First-principles data

## Rb2BeO2 [Ibam]
SevenNet-0 (machine-learned potential) results
energy of formation: -1.73 eV/atom

## chalcopyrite BeGeN2, biaxially strained by +0.8% in the (100) plane
DFT (PBEsol) results
remark: without LO-TO splitting
top optical phonon: 767 cm-1

## MgBiSbF12 [P1], biaxially strained by +3% in the (001) plane
HSE06+D3(BJ) results
remark: without LO-TO splitting
top optical phonon: 705 cm-1

## Hg4Se3S [Amm2], -4.5% [010] uniaxial strain
N12 results
lowest optical phonon at the zone centre (negative if imaginary): -32.84 cm⁻¹

## FePtNi2 [P4/mmm]
hybrid DFT (HSE06) results
energy of formation: -0.42 eV/atom

## NaHf2N3 [P-3m1], biaxially strained by +0.5% in the (0001) plane
vdW-DF3-opt2 results
remark: without LO-TO splitting
top optical phonon: 628 cm-1

## ZnInAsSe [R3m]
hybrid DFT (HSE06) results
calculated smallest direct gap: 0.976 eV

## AlGaSeS [Pm]
rVV10 results
hole mass (harmonic mean over directions): 0.335 m_e
shear modulus (Hill average): 17.67 GPa
Young's modulus (Hill average): 44.97 GPa
highest zone-centre vibration of the computed cell: 408.3 cm⁻¹
energy of mixing from Ga2SeS and Al2SeS in the P2/m structure: -22.97 meV/atom
Poisson's ratio (Hill average): 0.272

## Al2PAs [P3m1], +3% strain along the [0001] axis, no transverse cell relaxation
DD-r²SCANH results
calculated smallest direct gap: 3.090 eV

## Au3TlTiS4 [P-43m]
GW (G0W0 from r²SCAN) results
calculated band gap: 1.49 eV

## MgGa [P-6m2]
vdW-DF3-opt1 results
calculated band gap: 0.00 eV

## Ba2ZnWO6 [Fm-3m], +2.4% biaxial strain in the (110) plane
hybrid DFT (HSE06) results
density: 7.454 g/cm³
mean distance to the nearest neighbour: 2.129 Å
shortest distance from O to its first shell of neighbours: 1.925 Å
longest distance from O to its first shell of neighbours: 2.230 Å
strain normal to the (110) plane: -1.631 %